Computed values

Q: What does DFT (r2SCAN) give for a (001) slab of Tb₃NiSi₂ (Pnma) (Tb-terminated, with Si beneath)?
A: The WF is 3.48 eV.

Q: What does r²SCAN+rVV10 give for a (110) slab of SbTeSe₃ (P2₁/m) (Se-terminated, with 2 Se beneath)?
A: The WF is 4.85 eV.

Q: What does DFT (r2SCAN) give for a (101) slab of low-temperature Ni₃Sn₂ (Sn-terminated, with 2 Ni beneath)?
A: The WF is 4.65 eV.

Q: What does DFT (r2SCAN) give for the (001) surface of NbRhPt4 (Cmmm) (ending in RhPt2 over NbPt2)?
A: The WF is 5.18 eV.

Q: What does DFT (r2SCAN) give for a (010) slab of Ni₃Sn (Pmmn) (terminated by a half layer of Ni, with NiSn beneath)?
A: The WF is 4.29 eV.

Q: What does DFT (r2SCAN) give for the (001) surface of EuMo6S8 (P-1) (ending in S over Mo)?
A: The WF is 5.46 eV.

Q: What does DFT (r2SCAN) give for a (011) slab of Nb₄Mo₃Ru (Pmmm) (NbRu-terminated, with NbMo beneath)?
A: The WF is 3.81 eV.

Task: estimate the DFT (r2SCAN) result for a (110) slab of Sm₅Tl₃ (I4/mcm) (terminated by 2 Sm, with Tl beneath).
Answer: WF 3.07 eV

Q: What does DFT (r2SCAN) give for a (111) slab of Ca₄MgAu (F4̄3m) (terminated by 3 Ca, with Mg beneath)?
A: The WF is 2.82 eV.

Q: What does DFT (r2SCAN) give for a (001) slab of Fe₃Ni₂Pd (Cmmm) (Ni₂Pd-terminated, with 3 Fe beneath)?
A: The WF is 4.48 eV.

Q: What does DFT (r2SCAN) give for the (0001) surface of Ca3Pt7Al2 (R-3m) (ending in Ca over 3 Pt)?
A: The WF is 2.31 eV.

Task: estimate the DFT (r2SCAN) result for a (100) slab of Ru₂MnAl (Fm3̄m) (terminated by 2 Ru, with MnAl beneath).
Answer: WF 4.01 eV

Q: What does r²SCAN+rVV10 give for a (110) slab of cubic antiperovskite La₃AlN (terminated by a half layer of La, with LaAlN beneath)?
A: The WF is 2.29 eV.

Q: What does DFT (r2SCAN) give for a (011) slab of LaPtGa₂Al (Imm2) (La-terminated, with Al beneath)?
A: The WF is 2.45 eV.

Task: estimate the DFT (r2SCAN) result for a (001) slab of LuPd₂Si₂ (I4/mmm) (Si-terminated, with 2 Pd beneath).
Answer: WF 4.55 eV

Task: estimate the DFT (r2SCAN) result for a (112̄1) slab of Zr₃Cu₄Si₂ (P6̄2m) (terminated by 2 Si, with 2 Zr beneath).
Answer: WF 4.28 eV

Q: What does DFT (r2SCAN) give for a (100) slab of Sc₃PN (Cmcm) (Sc₃PN-terminated, with Sc₃PN beneath)?
A: The WF is 2.98 eV.

Q: What does DFT (r2SCAN) give for a (0001) slab of Zr₆NiBi₂ (P6̄2m) (Zr₃Ni-terminated, with Zr₃Bi₂ beneath)?
A: The WF is 3.26 eV.

Task: estimate the DFT (r2SCAN) result for a (103) slab of BaMg₅Ag₂ (Immm) (Ag-terminated, with BaMg₅ beneath).
Answer: WF 3.26 eV

Task: estimate the DFT (r2SCAN) result for a (101) slab of MnGaSn (I4/mmm) (terminated by a half layer of Mn, with Sn beneath).
Answer: WF 4.20 eV

Q: What does DFT (r2SCAN) give for a (110) slab of Nb₅Ge (Cmmm) (terminated by a half layer of Ge, with Nb beneath)?
A: The WF is 4.28 eV.

Task: estimate the r²SCAN+rVV10 result for the (10-12) surface of SrCuSb (P63/mmc) (ending in CuSb over 2 Sr).
Answer: WF 3.44 eV

Task: estimate the r²SCAN+rVV10 result for the (001) surface of TaSe3 (P21/m) (ending in Se over Se and Se).
Answer: WF 5.52 eV

Task: estimate the DFT (r2SCAN) result for a (101̄1) slab of hexagonal perovskite barium vanadium trisulfide (terminated by a half layer of S, with BaS beneath).
Answer: WF 4.67 eV